[r2SCAN+rVV10] β-ZrF4(-111), ligand transfer F* + AlCl2(CH3) → Cl* + AlFCl(CH3), which hands Cl to a top Zr atom (originally bonded to 6 F), 1.80 nm² cell: Bader charge on the reacting Zr atom in the transition state = 2.84 e, Bader charge on the reacting F atom in the transition state = -0.83 e, Bader charge on the reacting Al atom in the transition state = 2.47 e, Bader charge on the reacting Cl atom in the transition state = -0.70 e